Computed values

r2SCAN run on rhombohedral intermetallic Sc₃Ru₄Sn (R3̄m) finished: spectral position of the reflectivity minimum = 680 nm, reflectance R(λ_dip) = 35 %
r2SCAN run on MgGaAl6 (Amm2) finished: spectral position of the reflectivity minimum = 740 nm, reflectance R(λ_dip) = 82 %
r2SCAN run on orthorhombic Ba₂GaGe₃ (barium gallium germanide) (Fmmm) finished: spectral position of the reflectivity minimum = 670 nm, reflectance R(λ_dip) = 33 %
r2SCAN run on ScIrPdGa (F-43m) finished: spectral position of the reflectivity minimum = 470 nm, reflectance R(λ_dip) = 37 %
r²SCAN+rVV10 run on HgSnAs2 (I-42d) finished: spectral position of the reflectivity minimum = 550 nm, reflectance R(λ_dip) = 36 %
r2SCAN run on LaNiRhGaP (P4/nmm) finished: spectral position of the reflectivity minimum = 440 nm, reflectance R(λ_dip) = 40 %
r2SCAN run on MgTiPtGa (F-43m) finished: spectral position of the reflectivity minimum = 520 nm, reflectance R(λ_dip) = 39 %
r2SCAN run on hexagonal Hf₅Ge₃B (P6₃/mcm) finished: spectral position of the reflectivity minimum = 740 nm, reflectance R(λ_dip) = 42 %